First-principles data

CaTi3O6 (space group P4/mmm)
functional: vdW-DF-cx
electronic DOS in a window of about ±0.2 eV centered on the Fermi energy: 0.383 states/eV per atom
spin polarisation near the Fermi level: 72.85 %
highest spin magnetic moment among all atomic sites: 1.624 μ_B

Fe7Co (space group Im-3m)
functional: GGA-PBE
electronic DOS in a window of about ±0.2 eV centered on the Fermi energy: 0.739 states/eV per atom
spin polarisation near the Fermi level: 25.82 %
highest spin magnetic moment among all atomic sites: 2.442 μ_B

NbCrN2 (space group Pmm2)
functional: WC
electronic DOS in a window of about ±0.2 eV centered on the Fermi energy: 0.457 states/eV per atom
average Fermi velocity: 2.698 10⁵ m/s

rock-salt ScSb (space group Fm-3m)
functional: rSCAN
electronic DOS in a window of about ±0.2 eV centered on the Fermi energy: 0.147 states/eV per atom

RuPtNiSi6 (space group P3m1)
functional: GGA-PBEsol
electronic DOS in a window of about ±0.2 eV centered on the Fermi energy: 0.262 states/eV per atom

NbZrV2Si4 (space group Pmm2)
functional: revPBE
electronic DOS in a window of about ±0.2 eV centered on the Fermi energy: 0.693 states/eV per atom

CsCl-type OsSi
functional: r2SCAN meta-GGA
remark: doubtful
electronic DOS in a window of about ±0.2 eV centered on the Fermi energy: 0.129 states/eV per atom

MoReSe4 (space group P-6m2)
functional: DFT-LDA
electronic DOS in a window of about ±0.2 eV centered on the Fermi energy: 0.614 states/eV per atom

FeCu4 (space group R-3m)
functional: optB88-vdW
electronic DOS in a window of about ±0.2 eV centered on the Fermi energy: 0.507 states/eV per atom
spin polarisation near the Fermi level: -36.98 %
highest spin magnetic moment among all atomic sites: 2.518 μ_B

Li2RhAl (space group F-43m)
functional: GGA-PBEsol
electronic DOS in a window of about ±0.2 eV centered on the Fermi energy: 0.328 states/eV per atom
average Fermi velocity: 7.884 10⁵ m/s
Drude plasma energy ħω_p averaged over directions: 6.567 eV
ρ0λ averaged over transport directions: 9.526 10⁻¹⁶ Ω m²

Nb5VN3 (space group Cm), +0.75% biaxial strain in the (001) plane
functional: r2SCAN+rVV10
electronic DOS in a window of about ±0.2 eV centered on the Fermi energy: 0.429 states/eV per atom

PdAg3 (space group I4/mmm), under uniaxial strain of +1.5% in the [001] direction
functional: DFT-LDA
electronic DOS in a window of about ±0.2 eV centered on the Fermi energy: 0.291 states/eV per atom
average Fermi velocity: 9.877 10⁵ m/s
strain energy Es: 0.567 meV/atom
uniaxial stress σ (positive in tension): 0.961 GPa

Pd3Ge (space group Fm-3m), under an applied pressure of 15 GPa
functional: DFT-LDA
electronic DOS in a window of about ±0.2 eV centered on the Fermi energy: 0.446 states/eV per atom
average Fermi velocity: 7.474 10⁵ m/s

AlBSb2 (space group C2/m)
functional: r2SCAN+rVV10
electronic DOS in a window of about ±0.2 eV centered on the Fermi energy: 0.253 states/eV per atom

TiNbCSi (space group R3m), under an applied pressure of 6 GPa
functional: GGA-PBE
electronic DOS in a window of about ±0.2 eV centered on the Fermi energy: 0.584 states/eV per atom
average Fermi velocity: 4.248 10⁵ m/s

InGaNAs (space group P3m1), under uniaxial strain of +1% in the [0001] direction
functional: PBE+D3(BJ)
electronic DOS in a window of about ±0.2 eV centered on the Fermi energy: 0.114 states/eV per atom
strain energy Es: 1.184 meV/atom
uniaxial stress σ (positive in tension): 1.549 GPa

LaMnAu2 (space group P4/mmm), biaxially strained by +2% in the (001) plane
functional: GGA-PBE
electronic DOS in a window of about ±0.2 eV centered on the Fermi energy: 0.711 states/eV per atom
average Fermi velocity: 4.103 10⁵ m/s
spin polarisation near the Fermi level: -33.39 %
highest spin magnetic moment among all atomic sites: 3.965 μ_B

rhombohedral Sb, biaxially strained by +2% in the (0001) plane
functional: PBE+D3
remark: doubtful
electronic DOS in a window of about ±0.2 eV centered on the Fermi energy: 0.069 states/eV per atom

B2 AuCd (space group Pm-3m)
functional: GGA-PBEsol
electronic DOS in a window of about ±0.2 eV centered on the Fermi energy: 0.248 states/eV per atom
average Fermi velocity: 15.30 10⁵ m/s

FeCo3 (space group Cmmm), (001) in-plane biaxial strain of +2.4%, no out-of-plane cell relaxation
functional: DFT-LDA
electronic DOS in a window of about ±0.2 eV centered on the Fermi energy: 1.587 states/eV per atom
average Fermi velocity: 2.227 10⁵ m/s
spin polarisation near the Fermi level: -5.94 %
highest spin magnetic moment among all atomic sites: 2.015 μ_B
strain energy Es: 13.02 meV/atom
direction-averaged in-plane stress σip (positive for tension): 8.984 GPa

NbCrGe (space group P-62m), uniaxial strain ∥ [0001]: +4.5%, transverse dimensions constant
functional: GGA-PBE
electronic DOS in a window of about ±0.2 eV centered on the Fermi energy: 0.637 states/eV per atom

TaNbCo6 (space group P4/mmm), under uniaxial strain of +2.4% in the [001] direction
functional: PW91
electronic DOS in a window of about ±0.2 eV centered on the Fermi energy: 1.095 states/eV per atom

MgSn2ZnO4 (space group Pmmm)
functional: r2SCAN+rVV10
electronic DOS in a window of about ±0.2 eV centered on the Fermi energy: 0.265 states/eV per atom

WC-type MoN
functional: GGA-PBEsol
electronic DOS in a window of about ±0.2 eV centered on the Fermi energy: 0.530 states/eV per atom
average Fermi velocity: 6.425 10⁵ m/s

TaWMoSi6 (space group Cm), sheared by +3% between the [100] and [010] axes
functional: GGA-PBEsol
electronic DOS in a window of about ±0.2 eV centered on the Fermi energy: 0.253 states/eV per atom
strain energy Es: 7.964 meV/atom
tangential stress: 6.182 GPa

AuTe2I (space group Pmma), -2.4% uniaxial strain along [010]
functional: PW91
remark: doubtful
electronic DOS in a window of about ±0.2 eV centered on the Fermi energy: 0.104 states/eV per atom

MgPb (space group Pmma), +3% biaxial strain in the (001) plane
functional: GGA-PBEsol
electronic DOS in a window of about ±0.2 eV centered on the Fermi energy: 0.427 states/eV per atom
direction-averaged in-plane stress σip (positive for tension): 1.053 GPa

GdB6 (space group Pm-3m)
functional: DFT-LDA
remark: doubtful
electronic DOS in a window of about ±0.2 eV centered on the Fermi energy: 0.314 states/eV per atom
spin polarisation near the Fermi level: -73.57 %

rock-salt LaP
functional: GGA-PBEsol
remark: doubtful
electronic DOS in a window of about ±0.2 eV centered on the Fermi energy: 0.117 states/eV per atom

PbCdSnTe4 (space group R3m)
functional: LAK
electronic DOS in a window of about ±0.2 eV centered on the Fermi energy: 0.480 states/eV per atom

ZrW2Mo (space group P2/m), under an applied pressure of 10 GPa
functional: GGA-PBEsol
electronic DOS in a window of about ±0.2 eV centered on the Fermi energy: 0.720 states/eV per atom
average Fermi velocity: 5.331 10⁵ m/s

NiNbO2S2 (space group Pm), at 8 GPa
functional: GGA-PBE
electronic DOS in a window of about ±0.2 eV centered on the Fermi energy: 0.535 states/eV per atom